Simulation summary

InAl4PSb4 [I-4], (100) surface, 19.2 Å film; DFT-HSE06; theoretical energy gap 1.14 eV
Hf$_2$TiMoN$_2$(010) surface [Amm2], 3.7 Å slab; DFT-r2SCAN; surface energy σ 2.72 J/m²
Y$_3$Ni$_2$Si$_2$ [Immm]; DFT (LDA); density of states within about 0.2 eV of the Fermi energy 0.788 states/eV per atom
2H-zinc sulfide, Ir dopant on a Zn site (Ir$_{\mathrm{Zn}}$), substitution level 1/18; DFT-PBEsol; net spin magnetic moment per cell 3 μB; maximum local spin moment 1.322 μB